Computed values

GGA-PBEsol predicts that the hexagonal NiSb (11-20) surface (d_slab = 7.8 Å) has a mean distance to the closest neighbouring atom of 2.507 Å, a slab thickness between the outermost nuclei of 5.961 Å and a separation of the closest pair of atoms of 2.473 Å.

GGA-PBEsol gives the hexagonal SiC (10-10) surface (P6_3/mmc) (d_slab = 9.9 Å) a mean distance to the closest neighbouring atom of 1.994 Å, a slab thickness between the outermost nuclei of 8.860 Å and a separation of the closest pair of atoms of 1.959 Å.